Ba3SnO4, freestanding sheet, using the Sr3SnO4 cell parameters by HSE06 (remark: doubtful) => electron affinity χ 2.7 eV